First-principles data

When In2 S4 Te1 in C2/m (-0.75% isotropic strain within the (001) plane) is calculated with PBEsol+D3(BJ) (remark: doubtful: it relaxed to a cell whose proportions differ from the given one's by over 8%), the energy relative to the unstrained cell is 0.545 meV/atom and the mean in-plane stress, positive in tension is -0.471 GPa.

We ran PBEsol on the cobalt zinc silicide CoZnSi in P21/m and found that its bulk modulus is 135 GPa.